Cd incorporated on the Mg sublattice (20-fold site) in MgNi3 (C2/m, no. 12) (substituted fraction x = 1/9) was studied in DFT-PBEsol, where its density of states within about 0.4 eV of the Fermi level equals 1.161 states/eV per atom, its net spin moment of the cell equals 0.001 μB and its largest spin moment on one atom equals 0.000 μB.

Within PET-MAD-S 1.6 (machine-learned potential), V3Rh2Pt (P4/mmm, no. 123) is found to have a shear modulus (Hill average) of 95.53 GPa, a Young's modulus (Hill average) of 250.5 GPa, an elastic constant C11 of 391.5 GPa, an elastic constant C12 of 102.8 GPa, an elastic constant C13 of 165.7 GPa and an elastic constant C33 of 338.3 GPa.

A neutral Sn vacancy in Ti5In2Sn (I4/mmm, no. 139) (relative to the pure elements, supercell of 40 atoms) was studied in DFT (LDA) (remark: doubtful: it includes the strain energy of another functional's geometry), where its formation energy equals 4.67 eV.

Within DFT-r2SCAN, a neutral Zn-on-Pt antisite (4-fold site) in Pt7ZnSi2 (I4/mmm) (30-atom cell) is found to have a density of states within about 0.4 eV of the Fermi level of 0.394 states/eV per atom.

NbNi7 (P-6m2, no. 187) was studied in TM, where its density of states within about 0.4 eV of the Fermi level equals 1.445 states/eV per atom.

Within DFT-HSE06, Ge incorporated on the C sublattice in CaC2-type YC2 (substituted fraction x = 1/16) is found to have a density of states within about 0.4 eV of the Fermi level of 0.227 states/eV per atom.

Bi incorporated on the Si sublattice in cubic antiperovskite Ca3SiO (substituted fraction x = 1/7) was studied in DFT-HSE06 (remark: doubtful: it includes the strain energy of another functional's geometry), where its substitution energy equals -0.64 eV.

Within DFT-r2SCAN, Sc3MnAl3Si2 (P-62m, no. 189) (remark: not the ground state) is found to have a formation energy of -0.64 eV per atom.